Simulation summary

compound  space group  system  theory  remark  result  expt.
cubic Laves phase LaAl₂  Fd-3m, No. 227  -  DFT (PBE)  -  cell volume per atom 22.6 Å³/atom  -
LiZnBiS₄  I-4, No. 82  at 0.5 GPa  DFT (PBE)  doubtful  electron band mass 0.30 m0  -
ordered Sn₀.₅Si₀.₅O₂  Cmmm, No. 65  -1.5% biaxial strain in the (010) plane  rigid-ion Morse (force field)  -  energy relative to the unstrained structure 10.20 meV per atom; mean in-plane stress σ∥ (positive = tensile) -11.15 GPa  -
Mn₃PtAu₂Sb₃  P3m1, No. 156  on the lattice of Mn3PtNi2Sb3  DFT-LDA  -  density of electronic states g(E) within roughly 0.2 eV on either side of the Fermi level 0.502 states/eV per atom; spin polarization near the Fermi level -35.27 %; max. atomic spin moment ms 4.000 μ_B  -
PdAu₄Cu₃Sn₄  C2/m, No. 12  -0.8% uniaxial strain along [010]  DFT-LDA  -  cell volume per atom 17.4 Å³/atom  -
ZrWAlC  P-3m1, No. 164  P3m1 order with 17% unlike pairs  DFT (PBEsol)  -  cell volume per atom 14.8 Å³/atom  -
NiAg₂Al₅  Pmm2, No. 25  +2.4% biaxial strain in the (001) plane  DFT (PBEsol)  -  theoretical E_gap 0.00 eV  -
HfNbV2S8  P2/m  -  DFT-LDA  -  cell volume per atom 17.4 Å³/atom  -
fcc Pd  -  -  optB88-vdW  -  bulk modulus K 168 GPa  bulk modulus 180.8 GPa (300 K)
Ga₃Al₃NAs₅  Pmm2, No. 25  -  GFN1-xTB (tight binding)  -  shear modulus (VRH average) 28.38 GPa; Hill Young's modulus EH 74.49 GPa; polycrystalline Poisson's ratio ν (Hill average) 0.312; Vickers hardness HV from an empirical formula 4.286 GPa; speed of sound (longitudinal, polycrystalline) 4.785 km/s; shear sound speed (polycrystalline) 2.501 km/s  -
RhCo₃  P-6m2, No. 187  +3.6% uniaxial strain along [0001]  DFT (PBEsol)  -  a-axis length 2.532 Å; c-axis lattice parameter 8.318 Å; crystallographic density Dx 10.06 g/cm³; mean nearest-neighbour distance 2.488 Å; shortest Co nearest-neighbour distance 2.473 Å; d_max from Co to its first coordination shell 2.612 Å  -
Sn₆S₅Se  P-3m1, No. 164  -  DFT (PBEsol)  -  ΔEf -0.46 eV atom⁻¹  -
Hf₂GeO₆  Immm, No. 71  -  r2SCAN meta-GGA  -  electron band mass 0.55 m0  -
TaMoCo2Al4  Pmm2  -  DFT (PBE)  not the ground state  density of electronic states g(E) within roughly 0.2 eV on either side of the Fermi level 0.878 states/eV per atom; spin polarization near the Fermi level -18.07 %; max. atomic spin moment ms 1.098 μ_B  -
fcc Al  -  -  DFT-LDA  -  crystallographic density Dx 2.836 g/cm³; mean nearest-neighbour distance 2.817 Å; a-axis length 3.983 Å; average nearest-neighbor distance at the 12-coordinate Al site 2.817 Å  density 2.7 g/cm³ (fcc), a = 4.04 Å (fcc, 298 K)
CuSnO2  P4mm  -  revPBE+D3(BJ)  -  theoretical E_gap 0.00 eV  -